compound	symmetry	functional	enthalpy of formation [eV atom⁻¹]
orthorhombic NaGeCl<sub>3</sub>	P2<sub>1</sub>2<sub>1</sub>2<sub>1</sub>, orthorhombic	r²SCAN+rVV10	-1.44